Si: the Si(001) surface with 3 O added, structure 6262d9 was studied in PBEsol, where its ΔE vs. initial structure equals -4.78 eV.